Calculated properties

Formula, System, Theory, Remark, "O 1s chemical shift in binding energy, referenced to the average of all O sites in the defect-free film [eV]"
amorphous InGaZnO₄ with a low mass density of 4.75 g cm⁻³, "O atom (of a hydroxyl; neighbours Zn at 1.96 Å (which has 4 O), In at 2.22 Å (5 O); H at 0.963 Å; 0.96 Å from the defect) at interstitial H (charge -1; as a hydroxyl; nearest metals Zn at 2.4 Å, In at 2.7 Å, Ga at 3.0 Å, Zn at 3.4 Å and Zn at 4.0 Å)", HSE06 ΔSCF on r2SCAN geometries, "a learned potential made the glass; metals trap two of the electrons, and in HSE06 such forms are almost never as stable as charge +1; includes a lasting rearrangement of the glass; without the cell's charged background, about 0.2 eV higher per unit of positive charge", 1.43